DFT results

In5AlP2Sb4 (P3m1)
functional: r²SCAN+rVV10
remark: doubtful: it includes the strain energy of another functional's geometry
ΔHf: -0.20 eV atom⁻¹

Ag2Cu2PF (P4mm), at 5 GPa
functional: SevenNet-l3i5 (machine-learned potential)
V/N: 13.9 A^3/atom

CsGeI2Br (Pmmm), (001) plane strained biaxially by -1%
functional: DFT (r2SCAN)
harmonic mean of the directional hole effective masses: 0.300 m_0
strain energy Es: 1.162 meV per atom
avg. in-plane stress (+ = tension): -0.457 GPa

ordered Sn0.2Ge0.1Si0.7 (R3m)
functional: PET-OMAD-S (machine-learned potential)
arithmetic mean of the Voigt and Reuss shear moduli: 35.15 GPa
E_VRH: 90.45 GPa
c11: 123.1 GPa
c12: 46.72 GPa
c13: 39.58 GPa
c33: 137.7 GPa

SbB3N4 (Imm2), at 3 GPa
functional: optB86b-vdW
N(E) within ~0.2 eV of EF: 0.210 states/eV per atom

Rb2SeCl3I3 (R3m), under 4 GPa
functional: hybrid DFT (HSE06)
computed lowest direct bandgap: 1.760 eV

TiMo3N4 (P2/m)
functional: DFT (PBE)
N(E) within ~0.2 eV of EF: 0.431 states/eV per atom

W8CoNiSi2 (P422)
functional: MACE-MPA-0 (machine-learned potential)
ΔHf: -0.10 eV atom⁻¹

ordered PbGe0.5Si2.5 (Cm)
functional: PET-MAD-S 1.6 (machine-learned potential)
frequency of the lowest Γ-point optical mode (negative values denote imaginary frequencies): 51.57 1/cm

Ge2C3 (R3m)
functional: vdW-DF
N(E) within ~0.2 eV of EF: 0.125 states/eV per atom

ZrOHCl (Pmm2)
functional: DFT (LDA)
N(E) within ~0.2 eV of EF: 0.612 states/eV per atom
⟨vF⟩: 2.212 10⁵ m/s

MoP2 (C2/m), (001) plane strained biaxially by +3%
functional: PW91
N(E) within ~0.2 eV of EF: 0.330 states/eV per atom

PdPt3Ni4Si8 (Pm), under 10 GPa
functional: DFT (PBEsol)
V/N: 12.8 A^3/atom

CrSi2 (Fm-3m)
functional: MACE-MPA-0 (machine-learned potential)
ΔHf: 0.15 eV atom⁻¹
experimental value: CrSi2 (hexagonal, P6222): formation enthalpy = -100.5 kJ/mol (298 K)

InCl (Cmcm)
functional: DFT (PBEsol)
remark: without LO-TO splitting
ω_max(Γ): 132 1/cm

Ca4ZnO5 (R-3m)
functional: DFT (PBEsol)
crystal density: 3.988 g/cm3
mean nearest-neighbour distance: 2.322 Å
unit-cell edge length a: 3.321 Å
c lattice constant: 39.98 Å
average distance from the Ca site to its 6 nearest neighbors: 2.363 Å

Bi2RuAlO6 (C2/m)
functional: DFT (PBEsol)
crystal density: 9.148 g/cm3
mean nearest-neighbour distance: 1.981 Å
unit-cell edge length a: 5.660 Å
b-axis lattice constant: 5.378 Å
c lattice constant: 7.666 Å
lattice parameter β (conventional cell): 92.97 degrees

RbNiF3 (Pm-3m)
functional: DFT (PBE)
remark: doubtful
harmonic mean of the directional hole effective masses: 6.410 m_0

BaFeSTe (Pmm2)
functional: DFT (PBEsol)
N(E) within ~0.2 eV of EF: 1.041 states/eV per atom
near-EF spin polarization: -63.14 %
largest atomic spin magnetic moment: 2.568 μ_B

CsZnAs3O6 (R3)
functional: DFT (PBEsol)
remark: doubtful
harmonic mean of the directional hole effective masses: 1.329 m_0

MoS2, two-dimensional crystal, biaxial strain ε∥ = +0.8%
functional: HSE06@PBE
computed VBM–CBM gap: 2.22 eV

Gd3Ni7B2 (P63/mmc)
functional: PBE+U
V/N: 13.6 A^3/atom

Ba2ZrTiO6 (P4/mmm)
functional: DFT (PBE)
V/N: 14.2 A^3/atom

In3Al2BN6 (P31m), under uniaxial strain of +0.5% in the [0001] direction
functional: DFT (PBE)
remark: without LO-TO splitting
ω_max(Γ): 880 1/cm